| crystal | space group | functional | result |
|---|---|---|---|
| Na2CsP | R-3m, no. 166 | GGA-PBEsol | density ρ 2.763 g/cm³; average nearest-neighbour interatomic distance 3.060 Å; unit-cell edge length a 4.918 Å; length of lattice vector c 18.06 Å; average P-site bond length (6 nearest neighbors) 2.892 Å |
| Bi4TiZrRb4 | I222, no. 23 | HSE | density ρ 4.910 g/cm³; average nearest-neighbour interatomic distance 3.189 Å; unit-cell edge length a 7.252 Å; b-axis lattice constant 8.053 Å; length of lattice vector c 15.25 Å; average Bi-site bond length (2 nearest neighbors) 2.815 Å |
| Ag2HgMg3 | P4/mmm, no. 123 | r²SCAN | density ρ 7.234 g/cm³; average nearest-neighbour interatomic distance 2.879 Å; unit-cell edge length a 3.335 Å; length of lattice vector c 10.10 Å; average Hg-site bond length (8 nearest neighbors) 2.967 Å |
| BaLi2HfSe4 | I-42m | GGA-PBEsol | density ρ 5.122 g/cm³; average nearest-neighbour interatomic distance 2.631 Å; unit-cell edge length a 7.063 Å; length of lattice vector c 8.391 Å; average Li-site bond length (5 nearest neighbors) 2.917 Å |
| Ga2ZnLiSc4 | P4/mmm, no. 123 | r²SCAN | density ρ 4.308 g/cm³; average nearest-neighbour interatomic distance 2.893 Å; unit-cell edge length a 4.729 Å; length of lattice vector c 6.750 Å; average Li-site bond length (8 nearest neighbors) 2.930 Å |
| Ag2Ir2Ca3SrN2 | Fmmm, no. 69 | r²SCAN | density ρ 6.934 g/cm³; average nearest-neighbour interatomic distance 2.419 Å; unit-cell edge length a 7.533 Å; b-axis lattice constant 10.21 Å; length of lattice vector c 10.42 Å; average Ir-site bond length (2 nearest neighbors) 1.884 Å |
| Ga2ZnAg | Cmcm, no. 63 | r²SCAN | density ρ 7.346 g/cm³; average nearest-neighbour interatomic distance 2.547 Å; unit-cell edge length a 3.993 Å; b-axis lattice constant 8.905 Å; length of lattice vector c 7.953 Å; average Ag-site bond length (9 nearest neighbors) 2.690 Å |
| Al3Cr | I4/mmm, no. 139 | GGA-PBEsol | density ρ 3.904 g/cm³; average nearest-neighbour interatomic distance 2.659 Å; unit-cell edge length a 3.760 Å; length of lattice vector c 7.998 Å; average Al-site bond length (12 nearest neighbors) 2.716 Å |
| Bi2MgK2Rb2 | R-3m, no. 166 | r²SCAN | density ρ 3.265 g/cm³; average nearest-neighbour interatomic distance 3.267 Å; unit-cell edge length a 6.383 Å; length of lattice vector c 29.90 Å; average Mg-site bond length (2 nearest neighbors) 2.711 Å |
| Pt13Pd2 | P-1, no. 2 | r²SCAN | density ρ 19.99 g/cm³; average nearest-neighbour interatomic distance 2.760 Å; unit-cell edge length a 6.222 Å; b-axis lattice constant 6.223 Å; length of lattice vector c 6.809 Å; average Pt-site bond length (12 nearest neighbors) 2.782 Å |
| Ni2CoSi4 | R-3m, no. 166 | r²SCAN | density ρ 5.394 g/cm³; average nearest-neighbour interatomic distance 2.297 Å; unit-cell edge length a 3.578 Å; length of lattice vector c 24.04 Å; average Co-site bond length (8 nearest neighbors) 2.351 Å |
| AgAlHfSe4 | I-4 | HSE | density ρ 5.252 g/cm³; average nearest-neighbour interatomic distance 2.451 Å; unit-cell edge length a 6.032 Å; length of lattice vector c 10.94 Å; average Hf-site bond length (4 nearest neighbors) 2.516 Å |
| Ag4KRbCs6P4 | Cm, no. 8 | GGA-PBEsol | density ρ 4.759 g/cm³; average nearest-neighbour interatomic distance 2.997 Å; unit-cell edge length a 13.06 Å; b-axis lattice constant 12.28 Å; length of lattice vector c 7.879 Å; lattice parameter β (conventional cell) 125.3 deg |
| InTa8 | I4/mmm, no. 139 | r²SCAN | density ρ 15.65 g/cm³; average nearest-neighbour interatomic distance 2.837 Å; unit-cell edge length a 9.861 Å; length of lattice vector c 3.410 Å; average In-site bond length (14 nearest neighbors) 3.107 Å |
| Mo8V3Ti | P-4m2, no. 115 | r²SCAN | density ρ 8.184 g/cm³; average nearest-neighbour interatomic distance 2.726 Å; unit-cell edge length a 5.179 Å; length of lattice vector c 7.325 Å; average Mo-site bond length (6 nearest neighbors) 2.590 Å |
| Cu2SrPF8 | P-1, no. 2 | r²SCAN | density ρ 3.872 g/cm³; average nearest-neighbour interatomic distance 1.967 Å; unit-cell edge length a 4.954 Å; b-axis lattice constant 4.988 Å; length of lattice vector c 6.991 Å; average P-site bond length (8 nearest neighbors) 2.314 Å |